First-principles data

monoclinic ZrO2 (space group #14), nearest-neighbor Sc(Zr)–Nb(Zr) pair, charge -1, spin 1/2, about C1 symmetry, nucleus: Zr with 7 O at 2.04 to 2.29 Å, 3.41 Å from the atom with the most spin; r2SCAN on HSE06 geometries (remark: hardly checked against measurements for such a metal; the isotropic part lacks core polarization; in a test radical the isotropic part was over 25% off the all-electron value); axial ⁹¹Zr hyperfine coupling b (A∥ = a + 2b) 0.70 MHz